Q: What does rev-vdW-DF2 give for Sn5Cu3O8 (tin copper oxide) (P4mm, no. 99)?
A: The heat of formation is -1.1 eV/atom.